Simulation summary

At the DFT (LDA) level, a (10-10) slab of wurtzite InP (t<sub>film</sub> = 7.3 Å) shows an E<sub>vac</sub> − E<sub>VBM</sub> of 5.3 eV. Experiment gives InP (F-43m) an ionisation energy of 5.7 eV (photoemission threshold).

According to DFT (r2SCAN), the (100) surface of ZrO2 [Pca21] (7.9 Å film) has an E<sub>vac</sub> − E<sub>VBM</sub> of 7.6 eV.

At the RPBE level, a (11-20) slab of trigonal GaAlNP [P3m1, #156] (t<sub>film</sub> = 8.9 Å) shows an E<sub>vac</sub> − E<sub>VBM</sub> of 4.9 eV.

At the PW91 level, the (11-20) surface of Si2GeSn [P3m1] (8.2 Å film, hydrogen-capped) shows an E<sub>vac</sub> − E<sub>VBM</sub> of 4.8 eV.

According to DFT-PBEsol, a (100) slab of tetragonal MgTe<sub>3</sub> [P-42<sub>1</sub>m, #113] (t<sub>film</sub> = 11.7 Å) (remark: doubtful: the cells may differ in a second way, such as a distortion that only some of them made, so their differences needn't come from the stated change) has an E<sub>vac</sub> − E<sub>VBM</sub> of 5.2 eV.

According to DFT-PBE, a sheet of WMoTe4 [Pmmn] (4 layers) has an E<sub>vac</sub> − E<sub>VBM</sub> of 4.0 eV.

According to HSE06@PBE, a (010) slab of monoclinic Al<sub>3</sub>PAsSb [Cm, #8] (t<sub>film</sub> = 6.1 Å) has an E<sub>vac</sub> − E<sub>VBM</sub> of 5.7 eV.

According to DFT-PBE, a (110) slab of rock-salt ScN [Fm-3m, #225] (t<sub>film</sub> = 9.6 Å) has an E<sub>vac</sub> − E<sub>VBM</sub> of 3.4 eV.